Calculated properties

Crystal & Space group & System & Theory & Remark & Energy of formation [eV/atom] & measured \\
\hline
cobalt palladium nickel silicide (CoPd2Ni5Si8) & Pm & - & LDA & doubtful: it includes the strain energy of another functional's geometry & -0.59 & - \\
Sc3GaB5Al3N12 & P31m & - & PBEsol & - & -0.92 & - \\
SnBiSbTe4 & R3m & - & LAK & doubtful: it includes the strain energy of another functional's geometry & -0.10 & - \\
TaNbAsP & Imm2 & - & MACE-MPA-0 (machine-learned potential) & - & -0.75 & - \\
Cd4S2TeSe & Pm & - & PBE+D2 & doubtful: it includes the strain energy of another functional's geometry & -0.42 & - \\
yttrium scandium tantalum oxide (YScTa2O8) & P1 & - & PBE & doubtful: it includes the strain energy of another functional's geometry & -3.16 & - \\
sodium lithium oxide (Na5Li3O4) & P-43m & - & PBEsol & - & -1.34 & - \\
CdI2-type platinum diselenide & - & atomically thin sheet, 1 layer & SevenNet-0 (machine-learned potential) & doubtful: it includes the strain energy of another functional's geometry & -0.39 & - \\
α-NaHg & - & - & r2SCAN & doubtful: it includes the strain energy of another functional's geometry & -0.25 & formation enthalpy = -42.6 kJ/mol (298 K) \\
cubic spinel cadmium indate & - & - & r2SCAN & - & -1.70 & - \\
Sn3PbI8 & P-3m1 & - & PBEsol+D3(BJ) & doubtful: it includes the strain energy of another functional's geometry & -0.91 & - \\
CrPI & R3m & sheet, 1 layer & LDA & doubtful: it includes the strain energy of another functional's geometry & 0.09 & - \\